First-principles data

## wurtzite gallium(III) nitride (P6_3mc), tungsten substitutional on gallium (WGa), charge +1, spin 1, about C3v symmetry, nucleus: Ga with 4 N at 1.94 to 1.98 Å, 3.28 Å from the atom with the most spin, mean of 3 alike
PBEsol on HSE06 geometries results
quadrupole coupling eQVzz/h of ⁶⁹Ga: 10.6 MHz
net spin on the atom (in its Voronoi cell): 0.018 electrons

## β-Ga2O3 (C2/m), Os on Ga's site, charge +2, spin 3/2, on the Ga site with 6 O at a mean 2.00 Å, about Cs symmetry, nucleus: Ga with 6 O at 1.90 to 2.19 Å, 3.17 Å from the atom with the most spin, mean of 2 alike
DFT-HSE06 results
quadrupole coupling eQVzz/h of ⁶⁹Ga: 13.6 MHz
field-gradient asymmetry η: 0.75
net spin on the atom (in its Voronoi cell): 0.007 electrons
net s spin on the atom (in its PAW sphere): 0.003 electrons
net p spin on the atom (in its PAW sphere): 0.004 electrons
net d spin on the atom (in its PAW sphere): 0.001 electrons